Calculations on Cs3SrPu2O9 (space group Cm) with DFT-r2SCAN yield a first-neighbor distance r(Pu–O) of 1.90 Å, a first-neighbor distance r(Sr–O) of 2.43 Å and a first-neighbor distance r(Cs–O) of 3.08 Å. With DFT-r2SCAN, we obtain for Ag2Y (space group I4/mmm) a shortest Ag–Ag bond length of 3.01 Å and a first-neighbor distance r(Y–Ag) of 3.04 Å.